Formula, Space group, Theory, Formation energy per atom [eV per atom]
ordered PbCd₃S₃.₅Se₀.₅, P3m1, SevenNet-0 (machine-learned potential), -0.58
Nb₆MgPd₃, Amm2, PET-OMat-S (machine-learned potential), -0.19
InSbSe₂, R3m, DFT-LDA, -0.29
Mn₄Rh₄Ir₃PtSi₄, P4̄3m, DFT (PBEsol), -0.46